Relaxed structures from a DFT study of Mn at the coincidence interface of Cu(111) with O-terminated α-Al2O3(0001)

They can include metastable forms and reference structures, such as a clean host or a free molecule. Learned potentials proposed many of the starting structures, and made any amorphous part.

A periodic cell (Al32Cu89MnO60, net moment 3.7 μB), relaxed in r2SCAN with the first 33 atoms held:
182
Lattice="8.8491 2.1896 0 -6.3208 6.5688 0 -5.0566 1.4597 24.2337" pbc="T T T"
Al -5.668 4.018 20.464
Al -1.266 5.081 20.464
Al -8.868 7.306 20.464
Al -4.425 8.388 20.479
Al -0.605 2.545 20.688
Al 3.775 3.622 20.688
Al -3.803 5.859 20.688
Al 0.632 6.928 20.709
O 2.323 3.228 21.606
O -3.418 7.313 21.606
O -5.859 8.053 21.606
O -2.062 2.115 21.668
O -4.718 2.909 21.668
O -0.275 4.017 21.669
O -2.702 4.812 21.668
O -5.242 5.409 21.669
O -1.436 9.169 21.669
O 1.787 5.976 21.751
O -7.97 6.215 21.751
O -0.77 6.404 21.751
Cu -3.16 3.279 22.769
Cu 0.541 5.309 23.058
Cu -6.769 5.469 23.058
Cu -0.724 7.817 23.058
Cu -5.756 3.238 23.263
Cu -1.898 5.547 23.263
Cu -8.148 7.62 23.263
Cu -0.692 3.242 23.363
Cu 1.855 3.245 23.362
Cu -4.363 5.435 23.363
Cu -5.639 7.639 23.362
Cu -10.747 7.728 23.363
Cu -3.169 7.71 23.362
Cu -3.16 3.28 0.866
Cu 0.626 1.133 1.051
Cu 3.125 1.064 1.051
Cu -0.652 3.285 1.058
Cu 1.935 3.263 1.052
Cu 4.439 3.294 1.058
Cu 6.923 3.296 1.065
Cu -4.42 5.45 1.057
Cu -1.895 5.436 1.065
Cu 0.648 5.463 1.138
Cu 3.188 5.487 1.063
Cu -0.646 7.648 1.138
Cu 1.892 7.677 1.138
Cu -0.636 0.385 3.143
Cu 3.175 2.537 3.107
Cu -1.905 2.569 3.101
Cu 0.637 2.567 3.108
Cu 5.696 2.554 3.147
Cu -3.171 4.721 3.098
Cu -0.637 4.743 3.148
Cu 1.92 4.732 3.14
Cu 4.451 4.74 3.096
Cu -4.44 6.924 3.108
Cu -1.912 6.912 3.142
Cu 3.162 6.92 3.143
Cu 0.633 6.93 3.183
Cu -0.624 1.839 5.183
Cu 1.901 1.82 5.153
Cu 4.441 1.821 5.185
Cu -4.423 3.991 5.188
Cu -1.907 4.023 5.189
Cu 0.63 4.017 5.186
Cu 3.184 4 5.172
Cu 5.714 4.016 5.19
Cu -5.688 6.183 5.178
Cu -3.174 6.192 5.179
Cu -0.64 6.207 5.216
Cu 1.9 6.181 5.211
Cu 0.651 8.396 5.215
Cu 0.655 1.057 7.206
Cu 1.882 3.282 7.207
Cu 4.468 3.297 7.243
Cu -4.419 5.435 7.246
Cu -3.139 7.683 7.208
Cu -1.848 1.091 7.281
Cu -3.156 3.282 7.267
Cu -0.651 3.299 7.255
Cu 3.153 5.441 7.27
Cu -1.909 5.503 7.274
Cu 0.605 5.472 7.271
Cu 1.915 7.617 7.265
Cu -0.599 7.686 7.272
Cu 3.154 2.66 9.225
Cu -4.27 6.893 9.238
Mn 0.581 2.436 9.349
Cu -1.948 2.505 9.335
Cu -3.099 4.737 9.339
Cu 1.777 4.736 9.312
Cu 4.388 4.779 9.338
Cu -6.859 6.781 9.313
Cu -1.839 7.077 9.319
Cu 5.731 2.603 9.365
Cu -5.632 4.691 9.366
Cu -0.699 4.759 9.358
Cu 0.633 6.926 9.374
Cu -1.044 1.227 11.392
Cu -1.71 3.697 11.419
Cu 5.346 4.03 11.421
Cu -4.221 4.294 11.424
Cu 2.866 4.664 11.401
Cu 0.358 5.479 11.417
Cu -2.44 6.133 11.396
Cu 2.051 7.425 11.428
Cu -0.513 7.906 11.431
Cu -5.043 6.938 11.451
Cu -2.864 8.6 11.457
Cu 0.923 3.131 11.559
O 0.418 1.58 12.816
O -2.031 2.156 12.829
O 4.857 2.64 12.809
O -4.691 2.866 12.833
O 2.439 3.223 12.826
O -0.297 3.976 12.849
O -2.751 4.814 12.828
O -5.194 5.414 12.805
O 1.695 5.93 12.796
O -0.761 6.503 12.797
O -3.481 7.227 12.794
O 0.961 8.346 12.792
Al -5.696 4.005 13.82
Al -1.271 5.117 13.83
Al -8.841 7.289 13.819
Al -4.419 8.383 13.833
Al -3.803 5.826 14.047
Al 0.632 6.927 14.04
Al -0.637 2.558 14.066
Al 3.805 3.641 14.058
O -3.519 1.738 15.042
O 0.902 2.836 15.042
O -1.648 3.738 15.049
O -4.315 4.362 15.04
O 2.777 4.826 15.039
O -6.689 5.024 15.036
O 0.112 5.466 15.044
O -2.267 6.124 15.037
O -4.808 7.014 15.036
O -7.469 7.646 15.039
O -0.379 8.109 15.036
O -3.042 8.739 15.039
Al -3.163 3.279 15.927
Al 1.262 4.376 15.928
Al -6.321 6.559 15.927
Al -1.892 7.658 15.928
Al -5.692 4.006 16.388
Al -1.266 5.105 16.393
Al -8.846 7.292 16.389
Al -4.424 8.388 16.393
O -2.184 2.268 17.248
O -4.524 2.938 17.247
O 2.241 3.367 17.242
O -2.775 4.63 17.249
O -5.35 5.547 17.249
O -3.257 7.316 17.242
O -5.937 7.911 17.241
O -1.502 9.007 17.25
O -0.101 4.04 17.252
O 1.651 5.728 17.258
O -7.687 6.221 17.257
O -0.918 6.645 17.259
Al -0.63 2.549 18.126
Al 3.792 3.641 18.126
Al -3.795 5.835 18.126
Al 0.632 6.928 18.139
Al -3.161 3.279 18.585
Al 1.268 4.371 18.595
Al -6.322 6.567 18.594
Al -1.9 7.656 18.595
O 0.749 2.866 19.431
O -4.758 6.871 19.43
O -2.944 8.858 19.431
O -3.677 1.784 19.46
O -1.607 3.579 19.46
O -4.197 4.474 19.46
O 2.821 4.696 19.457
O -6.837 5.074 19.488
O 0.233 5.565 19.488
O -2.396 6.148 19.458
O -7.379 7.75 19.457
O -0.349 7.955 19.488

A periodic cell (Al32Cu90MnO60, net moment 3.6 μB), relaxed in r2SCAN with the first 33 atoms held:
183
Lattice="8.8491 2.1896 0 -6.3208 6.5688 0 -5.0566 1.4597 24.2337" pbc="T T T"
Al -5.668 4.018 20.464
Al -1.266 5.081 20.464
Al -8.868 7.306 20.464
Al -4.425 8.388 20.479
Al -0.605 2.545 20.688
Al 3.775 3.622 20.688
Al -3.803 5.859 20.688
Al 0.632 6.928 20.709
O 2.323 3.228 21.606
O -3.418 7.313 21.606
O -5.859 8.053 21.606
O -2.062 2.115 21.668
O -4.718 2.909 21.668
O -0.275 4.017 21.669
O -2.702 4.812 21.668
O -5.242 5.409 21.669
O -1.436 9.169 21.669
O 1.787 5.976 21.751
O -7.97 6.215 21.751
O -0.77 6.404 21.751
Cu -3.16 3.279 22.769
Cu 0.541 5.309 23.058
Cu -6.769 5.469 23.058
Cu -0.724 7.817 23.058
Cu -5.756 3.238 23.263
Cu -1.898 5.547 23.263
Cu -8.148 7.62 23.263
Cu -0.692 3.242 23.363
Cu 1.855 3.245 23.362
Cu -4.363 5.435 23.363
Cu -5.639 7.639 23.362
Cu -10.747 7.728 23.363
Cu -3.169 7.71 23.362
Cu -3.204 3.276 0.841
Cu 0.581 1.131 1.033
Cu 3.074 1.064 1.014
Cu -0.695 3.281 1.029
Cu 1.896 3.257 1.032
Cu 4.395 3.292 1.037
Cu 6.876 3.294 1.032
Cu -4.459 5.445 1.034
Cu -1.935 5.429 1.038
Cu 3.147 5.484 1.047
Cu 0.608 5.459 1.115
Cu -0.69 7.643 1.112
Cu 1.851 7.675 1.113
Cu -1.996 2.562 3.042
Cu -3.252 4.71 3.048
Cu -0.726 0.381 3.09
Cu 3.088 2.527 3.066
Cu 5.607 2.546 3.096
Cu 0.552 2.562 3.067
Cu -0.718 4.732 3.095
Cu 1.838 4.724 3.101
Cu 4.361 4.731 3.056
Cu -4.524 6.92 3.062
Cu -1.999 6.905 3.086
Cu 0.55 6.923 3.13
Cu 3.079 6.919 3.098
Cu -0.762 1.829 5.104
Cu 1.771 1.81 5.097
Cu 4.308 1.806 5.117
Cu -4.548 3.984 5.113
Cu -2.027 4.003 5.112
Cu 0.511 4.006 5.125
Cu 3.054 3.985 5.117
Cu 5.573 4.003 5.118
Cu -5.818 6.19 5.111
Cu -3.292 6.178 5.106
Cu -0.759 6.189 5.133
Cu 1.78 6.181 5.139
Cu 0.513 8.387 5.134
Cu 0.462 1.081 7.125
Cu 1.734 3.266 7.143
Cu -4.592 5.439 7.131
Cu -3.317 7.651 7.121
Cu -2.053 1.086 7.167
Cu -3.323 3.264 7.159
Cu -0.796 3.276 7.155
Cu 4.279 3.269 7.17
Cu 3.003 5.43 7.166
Cu -2.056 5.453 7.162
Cu 0.471 5.46 7.177
Cu -0.788 7.65 7.162
Cu 1.727 7.642 7.157
Cu -4.627 6.918 9.115
Cu 0.434 2.512 9.185
Cu 2.955 2.542 9.174
Cu 5.497 2.527 9.222
Cu -2.095 2.554 9.202
Cu -3.364 4.705 9.192
Cu -0.821 4.721 9.231
Cu 1.677 4.717 9.222
Cu 4.253 4.74 9.248
Cu -7.124 6.905 9.197
Cu -2.096 6.931 9.18
Cu 0.388 6.896 9.245
Cu 2.931 6.892 9.159
Cu -2.069 1.095 11.126
Cu -4.684 5.492 11.058
Cu -2.166 5.521 11.149
Cu -3.479 7.641 11.115
Cu 1.644 7.599 11.148
Cu -0.857 3.214 11.189
Cu 1.601 3.236 11.184
Cu 4.145 3.29 11.21
Cu 2.932 5.418 11.213
Cu -0.986 7.735 11.342
Cu 0.389 5.415 11.378
Cu -3.299 3.309 11.535
O -1.951 2.148 12.792
O -4.671 2.854 12.819
O 2.452 3.277 12.838
O -0.169 3.972 12.823
O -2.719 4.769 12.838
O 1.746 6.021 12.779
O -0.71 6.507 12.797
O -1.434 9.151 12.835
O -5.168 5.461 12.91
O -7.781 6.201 12.876
O -3.398 7.217 12.91
O -5.854 8.081 12.874
Mn -6.26 6.605 13.718
Al -5.641 3.928 13.799
Al -1.221 5.087 13.751
Al -8.887 7.359 13.785
Al -4.303 8.445 13.771
Al -0.571 2.649 13.982
Al 3.828 3.631 13.988
Al -3.655 5.797 14.001
Al 0.594 6.887 14.001
O -3.478 1.741 15.048
O -1.598 3.73 15.035
O -6.669 5.133 14.971
O 0.151 5.463 15.03
O -2.208 6.106 15.046
O -4.858 6.952 14.999
O -7.34 7.622 14.962
O -0.335 8.134 15.046
O 0.947 2.823 15.055
O -4.293 4.367 15.055
O 2.81 4.85 15.054
O -3.026 8.745 15.07
Al -3.111 3.286 15.918
Al 1.286 4.385 15.922
Al -1.872 7.647 15.919
Al -6.298 6.558 16.163
Al -5.619 3.968 16.406
Al -1.236 5.107 16.369
Al -8.885 7.274 16.405
Al -4.391 8.445 16.397
O -2.137 2.249 17.208
O 2.263 3.399 17.249
O -0.074 4.048 17.24
O -2.748 4.622 17.237
O 1.677 5.762 17.222
O -0.902 6.65 17.245
O -3.265 7.301 17.206
O -4.475 2.916 17.25
O -5.336 5.52 17.28
O -7.686 6.24 17.28
O -5.894 7.921 17.269
O -1.512 8.996 17.255
Al -0.615 2.566 18.133
Al 3.806 3.642 18.148
Al -3.762 5.829 18.134
Al 0.637 6.919 18.148
Al -3.148 3.277 18.591
Al 1.28 4.373 18.6
Al -1.892 7.656 18.599
Al -6.311 6.571 18.698
O -3.666 1.779 19.443
O 0.754 2.865 19.417
O -1.596 3.581 19.438
O -4.191 4.476 19.444
O 2.834 4.703 19.439
O -2.388 6.146 19.436
O -4.735 6.874 19.425
O -2.943 8.858 19.415
O -6.835 5.066 19.483
O 0.239 5.568 19.467
O -7.382 7.761 19.451
O -0.337 7.956 19.47

A periodic cell (Al32Cu89MnO60, net moment 2.7 μB), relaxed in r2SCAN with the first 33 atoms held:
182
Lattice="8.8491 2.1896 0 -6.3208 6.5688 0 -5.0566 1.4597 24.2337" pbc="T T T"
Al -5.668 4.018 20.464
Al -1.266 5.081 20.464
Al -8.868 7.306 20.464
Al -4.425 8.388 20.479
Al -0.605 2.545 20.688
Al 3.775 3.622 20.688
Al -3.803 5.859 20.688
Al 0.632 6.928 20.709
O 2.323 3.228 21.606
O -3.418 7.313 21.606
O -5.859 8.053 21.606
O -2.062 2.115 21.668
O -4.718 2.909 21.668
O -0.275 4.017 21.669
O -2.702 4.812 21.668
O -5.242 5.409 21.669
O -1.436 9.169 21.669
O 1.787 5.976 21.751
O -7.97 6.215 21.751
O -0.77 6.404 21.751
Cu -3.16 3.279 22.769
Cu 0.541 5.309 23.058
Cu -6.769 5.469 23.058
Cu -0.724 7.817 23.058
Cu -5.756 3.238 23.263
Cu -1.898 5.547 23.263
Cu -8.148 7.62 23.263
Cu -0.692 3.242 23.363
Cu 1.855 3.245 23.362
Cu -4.363 5.435 23.363
Cu -5.639 7.639 23.362
Cu -10.747 7.728 23.363
Cu -3.169 7.71 23.362
Cu -3.133 3.233 0.863
Cu 1.962 3.208 1.032
Cu -4.392 5.404 1.047
Cu 3.158 1.014 1.054
Cu 0.655 1.087 1.053
Cu -0.624 3.235 1.061
Cu 4.465 3.248 1.053
Cu 6.952 3.249 1.067
Cu -1.867 5.385 1.052
Cu 0.676 5.415 1.129
Cu 3.215 5.442 1.057
Cu -0.62 7.6 1.13
Cu 1.92 7.63 1.131
Cu -0.579 0.292 3.132
Cu 3.227 2.444 3.1
Cu -1.85 2.472 3.102
Cu 0.699 2.472 3.107
Cu 5.747 2.458 3.135
Cu -3.112 4.624 3.082
Cu -0.578 4.642 3.139
Cu 1.974 4.636 3.124
Cu 4.5 4.645 3.085
Cu -4.381 6.831 3.103
Cu -1.856 6.813 3.131
Cu 3.217 6.831 3.128
Cu 0.686 6.835 3.162
Cu -0.538 1.699 5.17
Cu 1.987 1.678 5.16
Cu -4.34 3.851 5.159
Cu -1.815 3.873 5.181
Cu 0.722 3.869 5.183
Cu 3.253 3.861 5.167
Cu 5.782 3.867 5.175
Cu -3.087 6.048 5.17
Cu -5.602 6.053 5.164
Cu -0.558 6.06 5.188
Cu 1.978 6.053 5.18
Cu -1.807 8.247 5.17
Cu 0.734 8.259 5.181
Cu -1.741 0.916 7.231
Cu -3.046 3.075 7.226
Cu 2.009 3.073 7.237
Cu 4.525 3.098 7.232
Cu -4.311 5.244 7.211
Cu 0.716 5.283 7.229
Cu 3.239 5.277 7.228
Cu -5.557 7.443 7.206
Cu -3.026 7.495 7.222
Cu -0.488 7.503 7.207
Cu 2.03 7.466 7.233
Cu -0.52 3.1 7.255
Cu -1.792 5.298 7.25
Cu 4.472 4.551 9.247
Cu -4.154 6.652 9.215
Cu -0.495 8.996 9.232
Cu 0.755 2.183 9.255
Cu -1.758 2.3 9.315
Cu -5.535 4.479 9.333
Cu -3.007 4.457 9.27
Cu -0.546 4.51 9.339
Cu 1.89 4.456 9.272
Cu -6.755 6.626 9.337
Cu 0.812 6.698 9.261
Cu -1.655 6.831 9.258
Cu 3.272 2.358 9.451
Cu -2.607 5.883 11.155
Cu -0.13 7.779 11.208
Cu -3.328 1.742 11.269
Cu 3.027 4.384 11.313
Cu 0.525 5.364 11.337
Cu -1.003 1.109 11.426
Cu 0.918 3.026 11.422
Cu -1.661 3.616 11.378
Cu -4.199 4.091 11.445
Cu -5.053 6.927 11.36
Cu 2.192 7.28 11.419
Mn -2.318 8.115 12.343
O 2.65 2.946 12.681
O 0.405 1.643 12.803
O -1.994 2.228 12.827
O -0.269 4.096 12.78
O -2.776 4.818 12.811
O -5.249 5.367 12.786
O -7.875 6.192 12.826
O -1.01 6.77 12.767
O -3.667 7.091 12.815
O 5.006 2.868 12.859
O 4.025 5.049 12.855
O 1.548 5.962 12.854
Al -5.796 4.003 13.81
Al -1.308 5.192 13.765
Al -8.734 7.377 13.864
Al -4.496 8.37 13.853
Al -0.626 2.656 14.023
Al 3.828 3.712 14.109
Al -3.863 5.758 14.064
Al 0.609 7.014 14.056
O 0.91 2.885 15.01
O -1.657 3.791 15.024
O 2.737 4.832 15.043
O 0.071 5.525 15.01
O -2.304 6.157 15.019
O -3.035 8.745 14.992
O -3.504 1.78 15.079
O -4.358 4.346 15.052
O -6.711 5.049 15.059
O -4.826 7.024 15.056
O -7.437 7.718 15.066
O -0.386 8.172 15.052
Al -3.159 3.314 15.941
Al 1.226 4.416 15.927
Al -6.334 6.583 15.949
Al -1.9 7.68 15.94
Al -5.701 4.024 16.397
Al -1.284 5.134 16.364
Al -8.858 7.327 16.414
Al -4.436 8.405 16.406
O 2.232 3.387 17.23
O -0.115 4.062 17.229
O -2.784 4.654 17.238
O -0.927 6.666 17.247
O -3.264 7.334 17.239
O -5.942 7.934 17.248
O -2.187 2.298 17.26
O -4.534 2.956 17.255
O -5.36 5.565 17.257
O 1.635 5.746 17.252
O -7.698 6.245 17.264
O -1.518 9.026 17.252
Al -0.633 2.572 18.13
Al 3.78 3.659 18.132
Al -3.801 5.849 18.129
Al 0.621 6.944 18.141
Al -3.166 3.288 18.593
Al 1.262 4.385 18.594
Al -6.326 6.578 18.606
Al -1.907 7.666 18.601
O 0.745 2.877 19.423
O -4.759 6.879 19.428
O -2.953 8.867 19.426
O -3.681 1.788 19.458
O -1.609 3.589 19.456
O -4.201 4.482 19.456
O 2.817 4.702 19.451
O -6.841 5.079 19.484
O 0.226 5.574 19.479
O -2.399 6.154 19.45
O -7.383 7.761 19.456
O -0.353 7.961 19.482
